First-principles data

[r2SCAN meta-GGA] HfSi2P4 (R3m, rhombohedral): V/N = 21.0 Å^3/atom
[r2SCAN+U] Mo2HfO6 (P21/c, monoclinic): computed band-gap energy = 0.10 eV